Calculated properties

1. gaseous GaMe(dmae), name: (2-dimethylaminoethoxo)(methyl)gallium: binary-encounter-Bethe (BEB) theory on G0W0 levels//ωB97X-D3(BJ) (remark: not checked against measurements) total EI cross section (50 eV) 20.8 Å², total EI cross section (70 eV) 22.1 Å², total EI cross section (100 eV) 21.7 Å², total EI cross section (200 eV) 17.6 Å², total EI cross section (500 eV) 10.7 Å², total EI cross section (1000 eV) 6.59 Å²
2. gaseous Cu(nacnac)(NCMe), name: (acetonitrile)(N,N'-dimethyl-2,4-pentanediiminato)copper: binary-encounter-Bethe (BEB) theory on Hartree-Fock orbitals with an ωB97M-V threshold (remark: not checked against measurements) total EI cross section (50 eV) 25.8 Å², total EI cross section (70 eV) 28.3 Å², total EI cross section (100 eV) 28.5 Å², total EI cross section (200 eV) 23.9 Å², total EI cross section (500 eV) 14.9 Å², total EI cross section (1000 eV) 9.25 Å²
3. gaseous Ti(OiPr), name: isopropoxotitanium: binary-encounter-Bethe (BEB) theory on G0W0 levels//ωB97X-D3(BJ) (remark: not checked against measurements; a ground state's spin is unsure) total EI cross section (50 eV) 15.4 Å², total EI cross section (70 eV) 16.1 Å², total EI cross section (100 eV) 15.6 Å², total EI cross section (200 eV) 12.5 Å², total EI cross section (500 eV) 7.39 Å², total EI cross section (1000 eV) 4.50 Å²
4. gaseous IrCp(C2H4)2, name: (cyclopentadienyl)bis(ethylene)iridium: binary-encounter-Bethe (BEB) theory on G0W0 levels//ωB97X-D3(BJ) (remark: not checked against measurements) total EI cross section (50 eV) 31.3 Å², total EI cross section (70 eV) 32.4 Å², total EI cross section (100 eV) 31.1 Å², total EI cross section (200 eV) 24.3 Å², total EI cross section (500 eV) 14.1 Å², total EI cross section (1000 eV) 8.53 Å²
5. gaseous Mg(allyl)2, name: bis(allyl)magnesium: binary-encounter-Bethe (BEB) theory on G0W0 levels//ωB97X-D3(BJ) (remark: not checked against measurements) total EI cross section (50 eV) 19.1 Å², total EI cross section (70 eV) 19.6 Å², total EI cross section (100 eV) 18.7 Å², total EI cross section (200 eV) 14.3 Å², total EI cross section (500 eV) 8.20 Å², total EI cross section (1000 eV) 4.92 Å²
6. gaseous YF, name: yttrium monofluoride: binary-encounter-Bethe (BEB) theory on G0W0 levels//ωB97X-D3(BJ) (remark: not checked against measurements) total EI cross section (50 eV) 7.12 Å², total EI cross section (70 eV) 7.02 Å², total EI cross section (100 eV) 6.57 Å², total EI cross section (200 eV) 5.10 Å², total EI cross section (500 eV) 3.01 Å², total EI cross section (1000 eV) 1.84 Å²
7. gaseous Cr(CO)4(SMe2), name: tetracarbonyl(dimethyl sulfide)chromium: binary-encounter-Bethe (BEB) theory on G0W0 levels//ωB97X-D3(BJ) (remark: not checked against measurements) total EI cross section (50 eV) 24.6 Å², total EI cross section (70 eV) 26.7 Å², total EI cross section (100 eV) 26.7 Å², total EI cross section (200 eV) 22.2 Å², total EI cross section (500 eV) 13.6 Å², total EI cross section (1000 eV) 8.37 Å²
8. gaseous TiCp(NMe2)3, name: (cyclopentadienyl)tris(dimethylamido)titanium: binary-encounter-Bethe (BEB) theory on G0W0 levels//ωB97X-D3(BJ) (remark: not checked against measurements) total EI cross section (50 eV) 41.8 Å², total EI cross section (70 eV) 43.9 Å², total EI cross section (100 eV) 42.5 Å², total EI cross section (200 eV) 33.5 Å², total EI cross section (500 eV) 19.6 Å², total EI cross section (1000 eV) 11.8 Å²